First-principles data

Compound & Case & Method & Remark & Closest Cr-O separation at the solute atom [Å] & Closest Cr-Ir separation at the solute atom [Å] & net Bader charge of the Cr solute [e] & Magnetic moment of the Cr solute (Hirshfeld) [μB] & Chromium solute atomic volume from Voronoi analysis [Å^3] \\
\hline
chromium at the coincidence-lattice interface of iridium (111) with the oxygen-terminated (0001) face of α-quartz SiO2 & preferred site, area per solute 0.83 nm², surface cell ratio 13:4, relative rotation 13.9°, residual SiO2 strain -0.4% / -0.4% & r2SCAN & an idealized interface, with no sites tried inside the SiO2; the partner has distorted & 1.92 & 2.62 & 1.59 & 3.06 & 11.8 \\